Formula & Space group & Case & Functional & Result \\
\hline
(10-14)-oriented Mn8Co13Sb8 surface & R3m & - & r2SCAN & surface energy 1.49 J/m2 \\
Sc2TaAlC2 & P6_3/mmc & He at an interstitial site & r2SCAN & binding energy of one added He atom -1.21 eV; volume that one added He atom takes up 4.8 Å³; change of the cell's net moment with one He atom added 0.00 μB \\
Ir4Sb5Te3 & R3 & - & r2SCAN & magnetic moment 0.00 μB/atom \\
Ca2ThMoO4(PO4)2 & I4_1/amd & - & HSE06 & calculated band gap 5.57 eV \\
AgHg2BS4 & Pmn21 & (100) surface & r2SCAN & surface energy 0.21 J/m2 \\
K11Zr26N39 & P-1 & - & r2SCAN & volume 14.7 Å³/atom \\
YInTe2 & R-3m & - & HSE06 & calculated least direct gap 1.26 eV; calculated band gap with spin-orbit coupling 0.18 eV \\
Tl3Hg2Nb3O14 & R-3m & - & r2SCAN & calculated least direct gap 0.64 eV \\
OsSeS & Pca2_1 & - & HSEsol & formation energy -0.51 eV/atom \\
(100)-oriented Zn5In2Sn5N12 surface & Cm & - & r2SCAN+rVV10 & surface energy 1.67 J/m2 \\
(010)-oriented MgRhIr2O8 surface & Immm & - & r2SCAN & work function 6.40 eV \\
Ti7Sn3O20 & Cmmm & - & HSE06 & calculated least direct gap 3.30 eV; calculated band gap with spin-orbit coupling 3.30 eV \\